crystal	case	functional	remark	IP_vert [eV]	adiabatic IP [eV]	vertical electron affinity EA_v [eV]	EA_adiab [eV]	anion vertical detachment energy [eV]
gaseous Y(NMe2)2(OH)	name: bis(dimethylamido)(hydroxo)yttrium	PBE0-D3(BJ)//ωB97X-D3(BJ)	not checked against measurements	7.08	6.77	0.23	0.45	0.65